## interstitial H near the interface of SiO2 on Si(001) (model 2), 0.1 Å into the Si from interface 2, bonded to 2 Si at charge +1, bonded to 1 Si at charge -1
r²SCAN results
remark: one site in one model; one charge is only metastable; its depth differs with its charge; the same calculation in HSE06 missed its lab check
Et − Ev (0/-1), Si: 0.88 eV